Calculations on the (100) surface of Zn3S2Te (Imm2) (9.9 Å film) with r2SCAN+SOC yield a conduction band minimum below the vacuum level of 3.30 eV.

Calculations on SrFe$_{2}$O$_{6}$ (No. 162) with SevenNet-l3i5 (machine-learned potential) (remark: not the ground state) yield a mean atomic volume of 13.0 Å³/atom.

With HSE, we obtain for a (110)-oriented surface of CaPtZn$_{3}$ (No. 63) (20.5 Å film) a near-Fermi-level density of states (DOS, window half-width ≈ 0.2 eV) of 0.317 states/eV per atom.

With MACE-MPA-0 (machine-learned potential), we obtain for PdAgSn$_{2}$ (No. 164) a wavenumber of the lowest-lying optical phonon at the Brillouin zone centre (negative if imaginary) of 69.24 cm⁻¹.

With MS0, we obtain for Mg$_{4}$CdHgSe$_{6}$ (No. 1) (remark: doubtful) an orientationally averaged effective hole mass (harmonic average) of 0.570 m_0.

Calculations on La2Cu3MnGe4 (P-4m2) with r²SCAN yield an a of 4.263 Å and a c of 10.22 Å.

Calculations on a neutral S interstitial in Ta3WS7Se (Cm) (36-atom cell, from the pure elements) with r2SCAN+rVV10 yield a formation enthalpy of 1.60 eV.

Calculations on Sn$_{5}$PbO$_{8}$ (No. 10) with GGA-PBEsol yield a formation energy per atom of -1.29 eV/atom.

With MS-PBEl, we obtain for a (010)-oriented surface of MoSi$_{3}$C$_{4}$ (No. 8) (4.6 Å film) a near-Fermi-level density of states (DOS, window half-width ≈ 0.2 eV) of 0.180 states/eV per atom.

With rev-vdW-DF2, we obtain for a (001)-oriented surface of Ta$_{4}$Pd (No. 69) (11.1 Å film) a WF of 5.20 eV.

With HISS, we obtain for Hf$_{Pd}^{0}$ (site 2 of 4) in Hf$_{2}$Pd$_{9}$Bi (No. 123) (24-atom cell) a near-Fermi-level density of states (DOS, window half-width ≈ 0.4 eV) of 0.479 states/eV per atom.

Calculations on Sc$_{3}$CoIn (No. 194) with GAM yield a near-Fermi-level density of states (DOS, window half-width ≈ 0.2 eV) of 0.997 states/eV per atom.

With HISS, we obtain for a (010)-oriented surface of Y$_{3}$RhNi (No. 11) (5.9 Å film) a WF of 2.67 eV.

With GGA-PBEsol, we obtain for a (11$\bar{2}$0)-oriented surface of ZnAlAsSe (No. 160) (4.0 Å film) a computed smallest valence-to-conduction band gap at the same k-point of 2.451 eV.

With GGA-PBEsol, we obtain for Co$_{Mo}^{0}$ in TaMoCo$_{5}$Al (No. 38) (32-atom cell, from the pure elements) a formation enthalpy of 0.65 eV.

Calculations on a (10$\bar{1}$0)-oriented surface of HfPtAl (No. 189) (12.3 Å film) with GGA-PBEsol yield a surface energy per unit area of 2.30 J m-2.

Calculations on La$_{Ba}$ in BaMnAl$_{3}$ (No. 221) (1 in 8) with PET-MAD-S 1.6 (machine-learned potential) yield a substitutional energy of -0.58 eV.

Calculations on a (100)-oriented film of SrScIn (about 7 Å thick (on the ordered crystal's own axes)) with TM yield a computed band gap E$_{g}$ of 0.00 eV.

With r²SCAN, we obtain for a neutral Sc vacancy in Sc2GaAl2N5 (R-3m) (40-atom cell) an average outward breathing displacement of the defect's nearest neighbours of 0.091 Å and a largest host-atom relaxation distance of 0.101 Å.

Calculations on a (11$\bar{2}$0)-oriented surface of Zn$_{2}$In$_{2}$O$_{5}$ (No. 160) (5.2 Å film) with r²SCAN yield a surface energy per unit area of 1.10 J m-2.

Calculations on Te$_{S}$ (site 4 of 4) in K$_{4}$PdP$_{2}$S$_{8}$ (No. 2) (1 in 16) with WC (remark: doubtful: it includes the strain energy of another functional's geometry) yield a substitutional energy of 1.01 eV.

With HSE, we obtain for Zr$_{Nb}$ (8-fold site) in Nb$_{3}$Ru$_{4}$In (No. 166) (1 in 12) a near-Fermi-level density of states (DOS, window half-width ≈ 0.4 eV) of 0.675 states/eV per atom.

Calculations on BaMgS$_{2}$O$_{8}$ (No. 148) with v2-sregTM yield an electron effective mass m* of 0.49 m_0.

Calculations on a (110)-oriented surface of Fe$_{6}$CoPt$_{2}$Ni (No. 99) (5.8 Å film) with r²SCAN yield a magnetic moment per atom of 2.15 μB per atom.

With HSE, we obtain for La$_{Mo}$ in β-MoGe$_{2}$ (No. 139) (1 in 9) a near-Fermi-level density of states (DOS, window half-width ≈ 0.4 eV) of 0.225 states/eV per atom.

Calculations on a (100)-oriented surface of K$_{2}$AgAuS$_{2}$ (No. 12) (12.1 Å film) with GGA-PBEsol yield a computed smallest valence-to-conduction band gap at the same k-point of 2.012 eV.

Calculations on Zr$_{4}$Ru$_{3}$Rh (No. 38) with r²SCAN yield a formation energy per atom of -0.65 eV/atom.

Calculations on Lu$_{3}$NiGa$_{2}$InGe$_{2}$ (No. 38) with BEEF-vdW (remark: doubtful: it includes the strain energy of another functional's geometry) yield a formation energy referenced to the P$\bar{6}$2m phases of Lu$_{3}$NiGa$_{2}$Ge$_{3}$ and Lu$_{3}$NiGa$_{2}$In$_{3}$ of 8.429 meV/atom.

Calculations on Cd$_{4}$OF$_{6}$ (No. 137) with RS-DDH yield a computed widest gap in the density of states around E$_{F}$ of 5.274 eV and a computed E$_{LUMO}$ − E$_{HOMO}$ of 5.274 eV.

Calculations on Cd$_{Mg}^{0}$ (6-fold site) in Mg$_{3}$CdSn$_{2}$O$_{8}$ (No. 44) (28-atom cell) with optB88-vdW yield a computed widest gap in the density of states around E$_{F}$ of 1.384 eV and a computed E$_{LUMO}$ − E$_{HOMO}$ of 1.384 eV.

Calculations on a (110)-oriented surface of VPdAu (No. 107) (13.6 Å film) with r²SCAN yield a near-Fermi-level density of states (DOS, window half-width ≈ 0.2 eV) of 0.734 states/eV per atom, a spin polarization ratio near the Fermi energy of 52.57 % and a largest local magnetic moment (spin contribution) of 2.441 Bohr magnetons.

Calculations on a neutral K vacancy (site 2 of 2) in K2YScTe4 (P2/m) (32-atom cell, from the pure elements) with r²SCAN (remark: doubtful) yield a formation enthalpy of 2.79 eV.